DFT results

r2SCAN+rVV10 gives the band of the O-H stretch of hydrogen-bonded OH bonded to two Hf (the higher in wavenumber of 2 such; one mode per cell) at the reacting site after the step O-H* + Si2Cl6 → O-Si(SiCl3)Cl2* + HCl (SiCl3 = trichlorosilyl) on hydroxylated monoclinic HfO2(-111), with 2.3 terminal OH and 2.3 bridging OH per nm² (1.3 nm² cell) (remark: the product may have lower forms) an average bond length for the stretching mode of 0.979 Å, a Cartesian IFC between the bonded atoms in the bond direction of 41.6 eV/Å² and a H···O hydrogen bond distance of 1.93 Å.
PBEsol predicts that the band of the C-H stretch of CH bonded to two C and Ru (5 modes per cell) at the reacting site before the step O-Ru(C5H5)(CO)2* + H2O → O-Ru(OH)(CO)2* + CpH (earlier: RuCpEt(CO)2 binds at O-H and loses Et as C2H6) on hydroxylated α-cristobalite SiO2(101) (single silanols, 4.9 OH/nm²) (supercell cross-section 1.6 nm²) (remark: such values missed their lab check in r2SCAN+rVV10) has an intensity-weighted harmonic frequency ΣI_iω_i/ΣI_i of 3158 cm⁻¹.